At the r2SCAN+rVV10 level, the band of the bend of GeH bonded to three Si (2 modes per cell) at the reacting site before the step Cl* + H* → HCl(g) (at the two atoms of one dimer (Si-Cl and Ge-H)) on slab of Si(001) with an otherwise unterminated 2×1 surface (2.4 nm² surface cell) (remark: not checked against measurements; this method's intensities are noisy on Si and Ge, and weak ones by twofold or more) shows an IIR per cell (E ⊥ surface) of 4.2 km/mol.

According to RPBE//r2SCAN+rVV10, the reaction Co* + 2 Cl* + HCOOH(g) → Co vacancy + CoCl(HCOO)(g) + HCl(g) at a top Co atom (originally bonded to 5 Cl) on CoCl2(10-14) (1.49 nm² supercell) (remark: r2SCAN+rVV10 missed its lab check on which materials etch) has an energy change of the overall reaction per etched atom of 1.28 eV.

At the HSE06 level, w-ZnO:Mg with Mg at 50% of cation sites, filling adjacent (0001) cation layers successively (no external stress, supercell composition Zn24Mg24O48) (remark: this method missed its lab check) shows a calculated energy gap (counting any defect levels) of 3.36 eV.

According to HSE06 on r2SCAN geometries, an O atom (bonded to 3 In and 1 Zn at 1.96 to 2.22 Å) in amorphous oxide with a metal composition of In:Ga:Zn = 2:1:3 (defect-free quenched configuration #1) (remark: such values missed their lab check; a learned potential made the glass) has a C_Q (e²qQ/h) of ¹⁷O of -2.27 MHz.

At the r2SCAN ΔSCF on r2SCAN+rVV10 geometries level, a C atom (in C2H3O; bonded to O and C, and to Si and Ni of the surface) of reacted acetic acid (split into C2H3O (on Ni and Si) and OH (on Si)) on bare, unpassivated NiSi(010) (space group No. 62, Pnma setting, b shortest) (surface coverage 0.89 nm⁻²) (remark: its lab check passed, but had no case like this; the thin slab distorts; the surface is metastable, as it has a lower form; other products may be lower) shows a BE(C 1s) relative to the Fermi edge with single-line experimental calibration of 284.34 eV.

According to HSE06-D3(BJ)//r2SCAN+rVV10, the etch step (*O)SiF3 + COF2(g) → *OCOF + SiF4(g) (COF2 breaking the last Si-O back bond; once the site has reacted with 1 HF) on α-quartz SiO2(0001) with 9.7 geminal silanols per nm² (1.44 nm² cell) has an E_LUMO of the reacted slab (E_vac = 0, any gas product removed) of -1.68 eV.

According to rev-vdW-DF2 on r2SCAN+rVV10 geometries, the reaction Ta-O + H2 → Ta-H + H-O of one molecule with one Ta-O bond in a-Ta2O5 (one representative site, d(Ta–O) = 1.95 Å, ∠Ta–O–Ta = 145°, attacked Ta bound to 6 O, leaving O to 2 Ta) (remark: barely checked against measurements; a learned potential made the glass; other bonds change too; probably about 0.2 eV too low, to judge by coupled cluster on molecules; the search is unsure in glasses with a metal; reducing the cations instead may be far more favourable; the attacked bond doesn't fully break; a higher saddle may lie on the way; the search may have missed a lower form) has an ETS (vs. free gas + empty glass) of 1.49 eV and a barrier height from the molecule's lowest-energy configuration adjacent to the bond of 0.59 eV.

According to r2SCAN ΔSCF on r2SCAN+rVV10 geometries, a surface Cu atom (bonded to 9 Cu, and to Mg of the adsorbate; level with the adsorbate-free surface's top heavy atom; one of 3 alike) beside reacted MgCp2 (split into C5H5Mg (on Cu) and C5H5 (on Cu)) on adsorbate-free Cu (111) facet (surface coverage 1.14 nm⁻²) (remark: its lab check passed, but had no case like this; other products may be lower) has a BE(Cu 2p3/2) relative to the Fermi edge with single-line experimental calibration of 932.75 eV, a Cu 2p3/2 chemical shift referenced to the substrate's own Cu 2p3/2 line of -0.06 eV, an initial-state Cu 2p3/2 chemical shift referenced to the substrate signal of -0.06 eV and a final-state term of ΔEB(Cu 2p3/2) relative to the substrate peak of 0.00 eV.

At the rev-vdW-DF2 on r2SCAN+rVV10 geometries level, a-MgSiO3 (from 5 simulation cells, each containing 110 atoms) (remark: a learned potential made the glass) shows a calculated median HOMO–LUMO gap at the Γ point, tail states included of 3.65 eV.

According to r2SCAN+rVV10, an individual Mg adatom on the (0001) face of magnesium has a shortest adatom–Mg bond length at the saddle point of the hop with the lowest activation energy of 2.96 Å, a zTS − z_top(clean) for the lowest-barrier hop of 2.16 Å and an abs(μ_spin) on the adatom (Hirshfeld, easiest-hop saddle) of 0.21 μ_B.

At the harmonic transition-state theory on RPBE//rev-vdW-DF2 level, the reaction CHOH* → HCO* + H* on Ru/Si-terminated CsCl-type RuSi(110) shows a log10 kf(200 °C) in s⁻¹ of 8.1, a log10 kf(300 °C) in s⁻¹ of 8.9, a log10 kf(400 °C) in s⁻¹ of 9.5 and a log10 kb (s⁻¹ per site, unit coverages) at 300 °C of 7.7.

According to optB88-vdW//r2SCAN+rVV10, the reaction O-H* + SiMe3(NMe2) → O-SiMe3* + HNMe2 (SiMe3(NMe2) = (dimethylamino)trimethylsilane) on wurtzite-type CoO(0001) surface with a bridging OH coverage of 5.7 nm⁻² (model of the native oxide of Co) (surface cell area 1.40 nm²) (remark: not checked against measurements; this method nearly closes the oxide's gap) has an energy of the adsorbed products relative to the separated reactants of -1.28 eV, a ΔE, separated reactants → separated products of -0.82 eV and an energy of desorption of the volatile product of 0.46 eV.